{"compound": "SnAg2Se3", "space_group": "Fdd2", "method": "r²SCAN+rVV10", "hole mass (along b) [m_e]": 0.76, "hole mass (along c) [m_e]": 0.99, "hole mass (along a) [m_e]": 2.2}
{"compound": "IrKAsO6", "space_group": "P312", "method": "DFT (r2SCAN)", "hole mass (in the ab plane) [m_e]": 5.3}
{"compound": "MgAs2Se4", "space_group": "R-3m", "method": "r²SCAN+rVV10", "hole mass (in the ab plane) [m_e]": 1.1, "hole mass (along c) [m_e]": 3.1}
{"compound": "KMnF6", "space_group": "P-1", "method": "r²SCAN+U", "hole mass (at 10° from c) [m_e]": 3.1, "hole mass (at 10° from the normal to the bc plane) [m_e]": 19, "hole mass (at 8° from the normal to the ac plane) [m_e]": 23}
{"compound": "LiNaGe2F6", "space_group": "C2/c", "method": "DFT (r2SCAN)", "hole mass (at 9° from a) [m_e]": 2.1, "hole mass (along b) [m_e]": 6.1, "hole mass (at 9° from the normal to the ab plane) [m_e]": 6.5}
{"compound": "CrTlAsO6", "space_group": "C2", "method": "DFT (r2SCAN)", "hole mass (at 19° from [10−1]) [m_e]": 1.3, "hole mass (at 22° from [101]) [m_e]": 3.6, "hole mass (along b) [m_e]": 3.9}
{"compound": "FeSrTeO6", "space_group": "P-31c", "method": "r²SCAN+U", "hole mass (in the ab plane) [m_e]": 3.4, "hole mass (along c) [m_e]": 5.1}
{"compound": "Ce2NaN3", "space_group": "Immm", "method": "DFT (r2SCAN)", "hole mass (along a) [m_e]": 0.98, "hole mass (along c) [m_e]": 1.4, "hole mass (along b) [m_e]": 7.4}